| Formula | Space group | Functional | Energy of mixing from Zr2N2O and Hf2N2O in the I4/mmm structure [meV/atom] |
|---|---|---|---|
| HfZrN2O | I4mm | RPA@r²SCAN | 0.437 |